* GaZn$_{3}$Pt$_{12}$ (P4/mmm, tetragonal): r2SCAN meta-GGA shortest Pt–Pt bond length 2.75 Å, minimum Pt–Zn interatomic distance 2.75 Å, minimum Pt–Ga interatomic distance 2.76 Å
* Al$_{2}$Y$_{3}$ (I4/mcm, tetragonal): r2SCAN meta-GGA V/N 26.5 Å³/atom